First-principles data

nickel dioxide (NiO2) (P63/mmc, #194) by vdW-DF2 -> ΔE relative to I4/m -32.64 meV atom⁻¹
tetragonal PTO by PBE -> ΔE relative to I4/m -4.67 meV atom⁻¹
rutile vanadium dioxide (P42/mnm, #136) by PET-OMat-S (machine-learned potential) (remark: doubtful: it relaxed to a cell whose proportions differ from the given one's by over 8%) -> ΔE relative to I4/m -52.06 meV atom⁻¹